First-principles data

formula & space group & theory & result \\
\hline
CuHgInTe3 & Cm, No. 8 & r²SCAN+rVV10 & √⟨u_a²⟩ of In at 298 K 0.132 Å; rms displacement of In along the b axis at 298 K 0.134 Å; rms vibrational amplitude of indium in the c direction at 298 K 0.134 Å; √⟨u_a²⟩ of Te at 298 K 0.123 Å; rms displacement of Te along the b axis at 298 K 0.129 Å; rms vibrational amplitude of tellurium in the c direction at 298 K 0.127 Å \\
SrAl2Te4 & I422, No. 97 & r²SCAN+rVV10 & rms vibrational amplitude of strontium in the c direction at 298 K 0.154 Å; rms thermal displacement of Sr atoms normal to the c axis at 298 K 0.122 Å; rms vibrational amplitude of aluminum in the c direction at 298 K 0.096 Å; rms thermal displacement of Al atoms normal to the c axis at 298 K 0.119 Å; rms vibrational amplitude of tellurium in the c direction at 298 K 0.108 Å; rms thermal displacement of Te atoms normal to the c axis at 298 K 0.117 Å \\
Ga5As3Se3 & Pmm2, No. 25 & r²SCAN+rVV10 & √⟨u_a²⟩ of Ga at 298 K 0.100 Å; rms displacement of Ga along the b axis at 298 K 0.096 Å; rms vibrational amplitude of gallium in the c direction at 298 K 0.102 Å; √⟨u_a²⟩ of As at 298 K 0.090 Å; rms displacement of As along the b axis at 298 K 0.090 Å; rms vibrational amplitude of arsenic in the c direction at 298 K 0.092 Å \\
Ga2Se2S & Imm2, No. 44 & r²SCAN+rVV10 & √⟨u_a²⟩ of S at 298 K 0.145 Å; rms displacement of S along the b axis at 298 K 0.104 Å; rms vibrational amplitude of sulfur in the c direction at 298 K 0.100 Å \\